Relaxed structures from a DFT study of SiH2Cl2 adsorbed on Ru/Si-terminated CsCl-type RuSi(110) precovered with 14.4 Si per nm²

They can include metastable forms and reference structures, such as a clean host or a free molecule. Learned potentials proposed many of the starting structures, and made any amorphous part.

A slab (Cl2H2Ru32Si47), relaxed in rev-vdW-DF2 with the first 32 atoms held:
83
Lattice="10.1525 0 0 -3.3842 9.5719 0 0 0 27.5" pbc="T T F"
Ru 0.846 1.196 6
Si 3.384 1.196 6
Ru 5.922 1.196 6
Si 8.46 1.196 6
Si 0 3.59 6
Ru 2.538 3.59 6
Si 5.076 3.59 6
Ru 7.614 3.59 6
Ru -0.846 5.982 6
Si 1.692 5.982 6
Ru 4.23 5.982 6
Si 6.768 5.982 6
Si -1.692 8.375 6
Ru 0.846 8.375 6
Si 3.384 8.375 6
Ru 5.922 8.375 6
Si 0 0 8.072
Ru 2.538 0 8.072
Si 5.076 0 8.072
Ru 7.614 0 8.072
Ru -0.846 2.393 8.072
Si 1.692 2.393 8.072
Ru 4.23 2.393 8.072
Si 6.768 2.393 8.072
Si -1.692 4.786 8.072
Ru 0.846 4.786 8.072
Si 3.384 4.786 8.072
Ru 5.922 4.786 8.072
Ru -2.538 7.179 8.072
Si 0 7.179 8.072
Ru 2.538 7.179 8.072
Si 5.076 7.179 8.072
Si 3.411 1.226 10.133
Ru 2.535 3.591 10.143
Si 5.085 3.613 10.131
Ru 7.607 3.584 10.123
Si 6.795 6.014 10.13
Si -1.684 8.399 10.133
Ru 0.837 8.371 10.125
Ru 5.919 8.378 10.144
Ru 0.848 1.191 10.153
Ru 5.914 1.187 10.152
Si 8.439 1.151 10.168
Si -0.022 3.545 10.166
Si 1.669 5.937 10.17
Ru -0.856 5.974 10.153
Ru 4.229 5.979 10.15
Si 3.361 8.332 10.167
Si 6.732 2.427 12.121
Si -0.039 7.217 12.127
Si 0.031 0.016 12.238
Ru 2.615 0.115 12.21
Ru 9.145 2.259 12.215
Si 1.715 2.365 12.167
Ru 4.298 2.517 12.229
Ru 0.759 4.612 12.233
Si -1.671 4.742 12.173
Si 3.416 4.802 12.235
Ru 5.998 4.902 12.199
Ru 2.376 7.046 12.217
Si 5.098 7.151 12.167
Ru -2.475 7.301 12.231
Ru 4.141 9.399 12.235
Si 1.712 9.529 12.176
Si 3.971 0.895 14.295
Si 7.354 5.675 14.281
Si 7.695 1.966 14.378
Si 1.093 3.139 14.431
Si 5.988 3.69 14.374
Si 0.917 6.741 14.378
Si 4.467 7.924 14.43
Si -0.774 8.485 14.399
Si 6.286 0.095 14.47
Si -0.219 1.18 14.468
Si 3.607 3.334 14.528
Si -0.487 4.867 14.468
Si 3.156 5.962 14.466
Si 6.994 8.119 14.529
H 5.308 5.764 16.965
Cl 6.512 3.339 17.996
Cl 3.221 4.071 18.041
Si 5.125 4.856 18.123
H 5.291 5.524 19.435

A slab (Cl2H2Ru32Si47), relaxed in rev-vdW-DF2 with the first 32 atoms held:
83
Lattice="10.1525 0 0 -3.3842 9.5719 0 0 0 27.5" pbc="T T F"
Ru 0.846 1.196 6
Si 3.384 1.196 6
Ru 5.922 1.196 6
Si 8.46 1.196 6
Si 0 3.59 6
Ru 2.538 3.59 6
Si 5.076 3.59 6
Ru 7.614 3.59 6
Ru -0.846 5.982 6
Si 1.692 5.982 6
Ru 4.23 5.982 6
Si 6.768 5.982 6
Si -1.692 8.375 6
Ru 0.846 8.375 6
Si 3.384 8.375 6
Ru 5.922 8.375 6
Si 0 0 8.072
Ru 2.538 0 8.072
Si 5.076 0 8.072
Ru 7.614 0 8.072
Ru -0.846 2.393 8.072
Si 1.692 2.393 8.072
Ru 4.23 2.393 8.072
Si 6.768 2.393 8.072
Si -1.692 4.786 8.072
Ru 0.846 4.786 8.072
Si 3.384 4.786 8.072
Ru 5.922 4.786 8.072
Ru -2.538 7.179 8.072
Si 0 7.179 8.072
Ru 2.538 7.179 8.072
Si 5.076 7.179 8.072
Si 3.412 1.227 10.137
Ru 2.538 3.59 10.143
Si 5.085 3.613 10.133
Ru 7.607 3.584 10.124
Si 6.795 6.015 10.13
Si -1.682 8.4 10.131
Ru 0.837 8.371 10.125
Ru 5.918 8.379 10.139
Si 8.437 1.15 10.168
Ru 0.847 1.191 10.153
Ru 5.912 1.189 10.155
Si -0.022 3.545 10.165
Si 1.668 5.936 10.17
Ru -0.854 5.973 10.152
Ru 4.228 5.978 10.15
Si 3.361 8.331 10.165
Si 6.732 2.429 12.128
Si -0.043 7.22 12.133
Si 0.029 0.016 12.232
Ru 2.616 0.113 12.21
Ru 9.146 2.255 12.217
Si 1.716 2.362 12.168
Ru 4.299 2.524 12.239
Ru 0.761 4.606 12.23
Si -1.668 4.743 12.171
Si 3.415 4.805 12.236
Ru 5.999 4.906 12.2
Ru 2.374 7.043 12.217
Si 5.093 7.151 12.169
Ru -2.478 7.305 12.219
Ru 4.142 9.394 12.23
Si 1.713 9.527 12.176
Si 3.992 0.917 14.296
Si 7.368 5.704 14.266
Si 7.703 1.993 14.385
Si 1.1 3.157 14.433
Si 6 3.726 14.391
Si 0.924 6.766 14.388
Si 4.49 7.942 14.444
Si -0.751 8.523 14.423
Si 6.305 0.111 14.463
Si -0.213 1.198 14.464
Si 3.618 3.363 14.536
Si -0.478 4.889 14.461
Si 3.166 5.987 14.466
Si 7.014 8.158 14.515
H 7.64 4.165 17.189
Cl 5.473 5.992 17.809
Cl -1.388 6.735 17.916
Si 7.36 5.249 18.163
H 7.415 4.797 19.574

A slab (Cl2H2Ru32Si47), relaxed in rev-vdW-DF2 with the first 32 atoms held:
83
Lattice="10.1525 0 0 -3.3842 9.5719 0 0 0 27.5" pbc="T T F"
Ru 0.846 1.196 6
Si 3.384 1.196 6
Ru 5.922 1.196 6
Si 8.46 1.196 6
Si 0 3.59 6
Ru 2.538 3.59 6
Si 5.076 3.59 6
Ru 7.614 3.59 6
Ru -0.846 5.982 6
Si 1.692 5.982 6
Ru 4.23 5.982 6
Si 6.768 5.982 6
Si -1.692 8.375 6
Ru 0.846 8.375 6
Si 3.384 8.375 6
Ru 5.922 8.375 6
Si 0 0 8.072
Ru 2.538 0 8.072
Si 5.076 0 8.072
Ru 7.614 0 8.072
Ru -0.846 2.393 8.072
Si 1.692 2.393 8.072
Ru 4.23 2.393 8.072
Si 6.768 2.393 8.072
Si -1.692 4.786 8.072
Ru 0.846 4.786 8.072
Si 3.384 4.786 8.072
Ru 5.922 4.786 8.072
Ru -2.538 7.179 8.072
Si 0 7.179 8.072
Ru 2.538 7.179 8.072
Si 5.076 7.179 8.072
Si 3.411 1.226 10.137
Ru 2.537 3.59 10.146
Si 5.085 3.612 10.133
Ru 7.607 3.583 10.124
Si 6.795 6.014 10.128
Si -1.682 8.4 10.13
Ru 0.837 8.371 10.125
Ru 5.918 8.379 10.139
Ru 0.847 1.192 10.153
Ru 5.911 1.189 10.155
Si 8.438 1.151 10.169
Si -0.022 3.546 10.167
Si 1.669 5.936 10.17
Ru -0.853 5.973 10.151
Ru 4.228 5.978 10.15
Si 3.36 8.331 10.166
Si 6.734 2.426 12.125
Si -0.043 7.22 12.13
Si 0.029 0.015 12.231
Ru 2.615 0.112 12.21
Ru 9.146 2.257 12.219
Si 1.717 2.364 12.168
Ru 4.3 2.521 12.241
Ru 0.759 4.61 12.235
Si -1.669 4.744 12.169
Si 3.416 4.804 12.24
Ru 5.998 4.904 12.198
Ru 2.374 7.045 12.215
Si 5.095 7.151 12.167
Ru -2.479 7.299 12.217
Ru 4.142 9.396 12.23
Si 1.712 9.526 12.176
Si 3.982 0.9 14.297
Si 7.357 5.689 14.269
Si 7.701 1.983 14.386
Si 1.089 3.144 14.43
Si 5.989 3.704 14.377
Si 0.915 6.745 14.38
Si 4.481 7.934 14.435
Si -0.762 8.502 14.416
Si 6.3 0.105 14.465
Si -0.217 1.182 14.469
Si 3.607 3.34 14.54
Si -0.491 4.872 14.468
Si 3.16 5.977 14.465
Si 7.005 8.137 14.512
H 5.225 5.689 16.959
Cl 7.722 4.573 17.927
Si 6.143 5.882 18.108
Cl 6.834 7.824 18.076
H 5.501 5.649 19.423

A slab (Cl2H2Ru32Si47), relaxed in rev-vdW-DF2 with the first 32 atoms held:
83
Lattice="10.1525 0 0 -3.3842 9.5719 0 0 0 27.5" pbc="T T F"
Ru 0.846 1.196 6
Si 3.384 1.196 6
Ru 5.922 1.196 6
Si 8.46 1.196 6
Si 0 3.59 6
Ru 2.538 3.59 6
Si 5.076 3.59 6
Ru 7.614 3.59 6
Ru -0.846 5.982 6
Si 1.692 5.982 6
Ru 4.23 5.982 6
Si 6.768 5.982 6
Si -1.692 8.375 6
Ru 0.846 8.375 6
Si 3.384 8.375 6
Ru 5.922 8.375 6
Si 0 0 8.072
Ru 2.538 0 8.072
Si 5.076 0 8.072
Ru 7.614 0 8.072
Ru -0.846 2.393 8.072
Si 1.692 2.393 8.072
Ru 4.23 2.393 8.072
Si 6.768 2.393 8.072
Si -1.692 4.786 8.072
Ru 0.846 4.786 8.072
Si 3.384 4.786 8.072
Ru 5.922 4.786 8.072
Ru -2.538 7.179 8.072
Si 0 7.179 8.072
Ru 2.538 7.179 8.072
Si 5.076 7.179 8.072
Si 3.411 1.228 10.131
Ru 2.534 3.592 10.14
Si 5.086 3.614 10.132
Ru 7.606 3.585 10.125
Si 6.796 6.013 10.136
Si -1.684 8.399 10.133
Ru 0.838 8.37 10.123
Ru 5.921 8.376 10.143
Ru 0.844 1.192 10.15
Ru 5.914 1.188 10.153
Si 8.437 1.15 10.17
Si -0.023 3.545 10.166
Si 1.669 5.936 10.168
Ru -0.856 5.974 10.154
Ru 4.232 5.977 10.152
Si 3.362 8.331 10.165
Si 6.727 2.433 12.13
Si -0.038 7.217 12.126
Si 0.031 0.017 12.236
Ru 2.613 0.117 12.199
Ru 9.144 2.258 12.216
Si 1.71 2.365 12.168
Ru 4.291 2.518 12.224
Ru 0.758 4.61 12.233
Si -1.671 4.741 12.176
Si 3.414 4.803 12.234
Ru 6 4.899 12.209
Ru 2.377 7.043 12.214
Si 5.099 7.149 12.17
Ru -2.471 7.306 12.235
Ru 4.145 9.395 12.231
Si 1.716 9.527 12.171
Si 3.981 0.907 14.268
Si 7.37 5.695 14.294
Si 7.691 1.969 14.382
Si 1.099 3.148 14.44
Si 6.01 3.724 14.413
Si 0.928 6.766 14.38
Si 4.482 7.935 14.435
Si -0.767 8.504 14.394
Si 6.288 0.093 14.462
Si -0.219 1.192 14.465
Si 3.621 3.358 14.518
Si -0.472 4.888 14.466
Si 3.165 5.978 14.466
Si 7.003 8.141 14.534
H 4.9 1.694 17.341
Cl 2.088 1.131 17.784
Cl 1.2 8.433 17.847
Si 4.077 0.822 18.216
H 4.277 1.084 19.661

A slab (Cl2H2Ru32Si47), relaxed in rev-vdW-DF2 with the first 32 atoms held:
83
Lattice="10.1525 0 0 -3.3842 9.5719 0 0 0 27.5" pbc="T T F"
Ru 0.846 1.196 6
Si 3.384 1.196 6
Ru 5.922 1.196 6
Si 8.46 1.196 6
Si 0 3.59 6
Ru 2.538 3.59 6
Si 5.076 3.59 6
Ru 7.614 3.59 6
Ru -0.846 5.982 6
Si 1.692 5.982 6
Ru 4.23 5.982 6
Si 6.768 5.982 6
Si -1.692 8.375 6
Ru 0.846 8.375 6
Si 3.384 8.375 6
Ru 5.922 8.375 6
Si 0 0 8.072
Ru 2.538 0 8.072
Si 5.076 0 8.072
Ru 7.614 0 8.072
Ru -0.846 2.393 8.072
Si 1.692 2.393 8.072
Ru 4.23 2.393 8.072
Si 6.768 2.393 8.072
Si -1.692 4.786 8.072
Ru 0.846 4.786 8.072
Si 3.384 4.786 8.072
Ru 5.922 4.786 8.072
Ru -2.538 7.179 8.072
Si 0 7.179 8.072
Ru 2.538 7.179 8.072
Si 5.076 7.179 8.072
Si 3.411 1.228 10.128
Ru 2.534 3.593 10.139
Si 5.086 3.614 10.13
Ru 7.605 3.585 10.125
Si 6.796 6.013 10.137
Si -1.684 8.398 10.133
Ru 0.839 8.369 10.124
Ru 5.921 8.376 10.146
Ru 0.844 1.192 10.15
Ru 5.916 1.187 10.151
Si 8.437 1.15 10.17
Si -0.024 3.545 10.165
Si 1.67 5.937 10.169
Ru -0.857 5.975 10.155
Ru 4.231 5.978 10.153
Si 3.362 8.332 10.167
Si 6.725 2.434 12.13
Si -0.035 7.212 12.126
Si 0.032 0.018 12.24
Ru 2.614 0.118 12.198
Ru 9.142 2.259 12.215
Si 1.711 2.365 12.167
Ru 4.29 2.513 12.216
Ru 0.757 4.61 12.23
Si -1.672 4.74 12.176
Si 3.413 4.801 12.231
Ru 5.999 4.897 12.21
Ru 2.378 7.043 12.219
Si 5.101 7.149 12.168
Ru -2.469 7.307 12.24
Ru 4.143 9.396 12.235
Si 1.715 9.531 12.169
Si 3.974 0.903 14.269
Si 7.367 5.687 14.297
Si 7.684 1.959 14.38
Si 1.097 3.148 14.434
Si 6.007 3.717 14.416
Si 0.933 6.77 14.386
Si 4.474 7.93 14.43
Si -0.779 8.491 14.379
Si 6.277 0.086 14.468
Si -0.224 1.192 14.465
Si 3.621 3.352 14.512
Si -0.469 4.891 14.465
Si 3.167 5.968 14.47
Si 6.992 8.126 14.539
H 1.839 0.958 16.952
Cl 0.946 9.414 17.933
Si 2.754 1.154 18.103
Cl 3.447 3.095 18.067
H 2.105 0.927 19.416
